Computed values

[DFT-PBEsol] InAuAl₂P₄ [Pmm2], neutral P vacancy defect (next to 2 Al and 2 Au), 32-atom cell, from the pure elements: defect formation energy = 1.36 eV
[MACE-MPA-0 (machine-learned potential)] InPS₄ [I4̄], neutral interstitial H, 30-atom cell, from the pure elements: defect formation energy = 0.05 eV
[DFT-r2SCAN] CuPt-ordered InGaAs2 [R3m], neutral As vacancy (next to 1 Ga and 3 In), 28-atom cell, from the pure elements: defect formation energy = 2.49 eV
[PET-OMat-S+D3(BJ) (machine-learned potential)] CuAu-ordered Ga₀.₅Al₀.₅As [P4̄m2], neutral Ga vacancy defect, 32-atom cell, from the pure elements: defect formation energy = 3.49 eV
[DFT-PBEsol] calcite-type GaBO3 [R-3c], neutral H interstitial, 40-atom cell, from the pure elements: defect formation energy = 2.91 eV
[DFT-PBEsol] ordered Sr₀.₅Ba₀.₅H₂ [P4/mmm], neutral antisite Sr on the Ba sublattice, 24-atom cell, from the pure elements (remark: doubtful: it includes the strain energy of another functional's geometry): defect formation energy = -0.08 eV
[PET-OMAD-S (machine-learned potential)] MgPbSeTe [R3m], neutral Te vacancy defect, 28-atom cell, from the pure elements: defect formation energy = 1.78 eV
[MACE-MPA-0 (machine-learned potential)] Si₄CGe₃ [Amm2], neutral C vacancy defect, 32-atom cell, from the pure elements: defect formation energy = 0.79 eV
[MACE-MPA-0 (machine-learned potential)] rhodium trifluoride [R3̄c], neutral F vacancy defect, 32-atom cell, Rh-rich: defect formation energy = 1.52 eV
[DFT-r2SCAN] ordered Mg₀.₂₅Cd₀.₅Zn₀.₂₅S [P3m1], neutral S vacancy defect (next to 3 Cd and 1 Zn), 32-atom cell, from the pure elements: defect formation energy = 2.93 eV
[PBE+D3(BJ)] Mg3Zn3S5Se [P3m1], neutral S vacancy (site 3 of 5), 36-atom cell, from the pure elements (remark: doubtful: it includes the strain energy of another functional's geometry): defect formation energy = 4.48 eV
[DFT-PBE] Sc₃In₂AlN₆ [P4mm], neutral Sc vacancy defect (site 2 of 3), 48-atom cell, from the pure elements: defect formation energy = 7.85 eV
[DFT-r2SCAN] ordered Mg₀.₅Zn₀.₅Se [R3̄m], neutral interstitial H, 28-atom cell, from the pure elements: defect formation energy = 1.52 eV
[DFT-PBE] CoRuAl2 [Fm-3m], neutral Ru vacancy, 32-atom cell, from the pure elements: defect formation energy = 1.60 eV
[DFT-PBE] GaAl3O6 [R3], neutral O vacancy (site 1 of 2), 40-atom cell, from the pure elements (remark: doubtful: it includes the strain energy of another functional's geometry): defect formation energy = 6.39 eV
[DFT-r2SCAN] ordered Sn₀.₅Ge₀.₂₅Si₀.₂₅ [P3m1], neutral Ge vacancy defect (next to 3 Si and 1 Sn), 32-atom cell, from the pure elements: defect formation energy = 1.96 eV